NiRbCsH4 in I-4m2 / DFT-PBEsol / mean electron effective mass 0.65 m_e
C2H8FN4O4P in Cc, at 3 GPa / DSH / computed smallest direct gap 9.057 eV